First-principles data

With HSE, we obtain for the Al_Mg–B_Mg pair in cubic magnesia (Fm-3m) (charge +1, spin 1/2, about Cs symmetry, nucleus: Mg with 6 O at 2.04 to 2.12 Å and 1 B at 2.53 Å, 2.53 Å from the atom with the most spin) an e²qQ/h for ²⁵Mg of -1.53 MHz, an electric field gradient asymmetry parameter of 0.35, a Voronoi atomic spin population ρ of 0.006 electrons and a net s-electron spin within the atom's projector augmented-wave sphere of 0.002 electrons.
Calculations on the Ga_Al–Mg_Al pair in θ-aluminium oxide (C2/m) (charge +1, spin 1, on the Al site with 4 O at a mean 1.77 Å and the Al site with 6 O at a mean 1.93 Å, about C1 symmetry, nucleus: Mg with 6 O at 1.94 to 2.12 Å, part of the defect, 2.12 Å from the atom with the most spin) with HSE yield an e²qQ/h for ²⁵Mg of -9.87 MHz, an electric field gradient asymmetry parameter of 0.74, a Voronoi atomic spin population ρ of -0.007 electrons, a net s-electron spin within the atom's projector augmented-wave sphere of -0.002 electrons, a p-orbital spin population in the atom's PAW sphere of -0.002 electrons and a d-projected spin magnetization within the atom's PAW sphere of -0.001 electrons.